Computed values

DFT-HSE06 gives Bi at the Se position (Bi_Se) in tetragonal Cu2ZnSnSe4 (CZTSe) (I-42m) (substituted fraction x = 1/16) a computed gap between filled and empty levels of 0.000 eV.
DD-RSH-CAM predicts that Sb at the Ti position (Sb_Ti) in macedonite (PTO) (substituted fraction x = 1/8) has a computed gap between filled and empty levels of 1.686 eV.
DFT-PBEsol predicts that Ge at the N position (Ge_N) in rhombohedral MnCN2 (manganese carbodiimide) (R-3m) (substituted fraction x = 1/16) has a computed gap between filled and empty levels of 0.000 eV.
DFT-PBEsol gives Br at the Te position (Br_Te) in rhombohedral Cd2Hg2Se3Te (R3m) (substituted fraction x = 1/4) a computed gap between filled and empty levels of 0.000 eV.